Simulation summary

tetragonal ScHf$_{4}$In$_{5}$ in P4/mmm, neutral N at an interstitial site, 40-atom host supercell, chemical potentials taken from the elemental phases by PBEsol (remark: doubtful) => energy of formation -1.29 eV
orthorhombic MgHf$_{2}$O$_{5}$ in Cmc2$_{1}$, neutral O vacancy defect (site 3 of 5), 32-atom host supercell, chemical potentials taken from the elemental phases by PBEsol => energy of formation 6.52 eV
triclinic In$_{6}$N$_{2}$PAs$_{3}$ in P1, neutral N vacancy defect (site 2 of 2), 24-atom host supercell, chemical potentials taken from the elemental phases by r²SCAN => energy of formation 0.57 eV
monoclinic Al$_{6}$NP$_{4}$As in Pm, neutral N-on-P antisite (site 1 of 4), 24-atom host supercell, chemical potentials taken from the elemental phases by r²SCAN => energy of formation 0.24 eV
hexagonal Mg$_{14}$CuAl in P$\bar{6}$m2, neutral Al-on-Mg antisite (next to 1 Al, 1 Cu and 10 Mg), 48-atom host supercell, chemical potentials taken from the elemental phases by PBEsol => energy of formation 0.10 eV
monoclinic Sc$_{3}$IrGa$_{3}$ in C2/m, neutral Ga vacancy defect (next to 1 Ga, 1 Ir and 7 Sc), 42-atom host supercell, chemical potentials taken from the elemental phases by r²SCAN => energy of formation 1.59 eV
tetragonal Ba$_{2}$Cu$_{2}$CoO$_{2}$S$_{2}$ in I4/mmm, neutral He at an interstitial site, 36-atom host supercell, chemical potentials taken from the elemental phases by r²SCAN+rVV10 (remark: doubtful: it includes the strain energy of another functional's geometry) => energy of formation 1.32 eV
tetragonal La$_{2}$Pt$_{3}$AuAl$_{4}$ in P$\bar{4}$m2, neutral La interstitial, 40-atom host supercell, chemical potentials taken from the elemental phases by LDA (remark: doubtful: it includes the strain energy of another functional's geometry) => energy of formation 0.75 eV
tetragonal BaZnGa$_{2}$Al in I$\bar{4}$m2, neutral Al-on-Ga antisite, 25-atom host supercell, chemical potentials taken from the elemental phases by r²SCAN+D3(BJ)+SOC (remark: doubtful: it includes the strain energy of another functional's geometry) => energy of formation 0.43 eV
NbV2Ga2 in C2/m, neutral Nb vacancy, 30-atom cell, from the pure elements by HSE06 (remark: doubtful: it includes the strain energy of another functional's geometry) => energy of formation 2.38 eV
hexagonal Mn$_{3}$ZnC$_{2}$ in P6$_{3}$/mmc, neutral C-on-Zn antisite, 48-atom host supercell, chemical potentials taken from the elemental phases by HSE06 (remark: doubtful: it includes the strain energy of another functional's geometry) => energy of formation 3.94 eV
trigonal NbTi$_{2}$C$_{3}$ in P$\bar{3}$m1, neutral H at an interstitial site, 24-atom host supercell, chemical potentials taken from the elemental phases by BLYP (remark: doubtful: it includes the strain energy of another functional's geometry) => energy of formation 1.45 eV